Simulation summary

Rb2CrF5 (space group Pnma); r²SCAN+U; nearest neighbours (Cr–F): 1.87 Å; nearest neighbours (Rb–F): 2.83 Å
AgPbCuO4 (space group Imma, no. 74); r2SCAN; nearest neighbours (Cu–O): 1.88 Å; nearest neighbours (Pb–O): 2.15 Å; nearest neighbours (Ag–O): 2.24 Å
SrPtGe (space group P-6m2, no. 187); r2SCAN; nearest neighbours (Pt–Ge): 2.46 Å; nearest neighbours (Sr–Pt): 3.37 Å
Sc5Rh4Ir (space group P4/mmm, no. 123); r2SCAN; nearest neighbours (Sc–Rh): 2.77 Å; nearest neighbours (Sc–Ir): 2.78 Å
CuO (space group I4/m, no. 87); r²SCAN+U; nearest neighbours (Cu–O): 1.95 Å
RbMn(NO2)3 (space group R3, no. 146); r²SCAN+U; nearest neighbours (N–O): 1.24 Å; nearest neighbours (Mn–O): 2.31 Å; nearest neighbours (Rb–O): 3.00 Å
Sr2Pt6BP (space group R-3m, no. 166); r2SCAN; nearest neighbours (Pt–B): 2.14 Å; nearest neighbours (Pt–P): 2.43 Å; nearest neighbours (Sr–Pt): 3.13 Å
ZrCuIn (space group P-62m, no. 189); r2SCAN; nearest neighbours (Cu–In): 2.61 Å; nearest neighbours (Zr–Cu): 2.86 Å
BaYPt2 (space group P4/mmm, no. 123); r2SCAN; nearest neighbours (Y–Pt): 2.96 Å; nearest neighbours (Ba–Pt): 3.40 Å
Ni3AuSb8 (space group R-3, no. 148); r2SCAN; nearest neighbours (Ni–Sb): 2.57 Å; nearest neighbours (Au–Sb): 2.78 Å
Rh2Pd5Pt5 (space group C2/m, no. 12); r2SCAN; nearest neighbours (Rh–Rh): 2.69 Å; nearest neighbours (Rh–Pt): 2.70 Å; nearest neighbours (Rh–Pd): 2.71 Å; nearest neighbours (Pt–Pt): 2.73 Å; nearest neighbours (Pd–Pt): 2.75 Å
Mg2HgCdSe4 (space group I-42m); r²SCAN+rVV10; nearest neighbours (Mg–Se): 2.56 Å; nearest neighbours (Cd–Se): 2.64 Å; nearest neighbours (Hg–Se): 2.67 Å
Rb2NiCo2S4 (space group Fmmm, no. 69); r2SCAN; nearest neighbours (Ni–S): 2.20 Å; nearest neighbours (Co–S): 2.21 Å; nearest neighbours (Rb–S): 3.40 Å
AgHg2AsO4 (space group Pbam, no. 55); r2SCAN; nearest neighbours (As–O): 1.69 Å; nearest neighbours (Hg–O): 2.27 Å; nearest neighbours (Ag–O): 2.30 Å
Gd2Pd2O7 pyrochlore; r2SCAN; nearest neighbours (Pd–O): 2.01 Å; nearest neighbours (Gd–O): 2.22 Å
CsTlAgCl4 (space group Cmcm, no. 63); r²SCAN+rVV10; nearest neighbours (Ag–Cl): 2.51 Å; nearest neighbours (Tl–Cl): 3.23 Å; nearest neighbours (Cs–Cl): 3.28 Å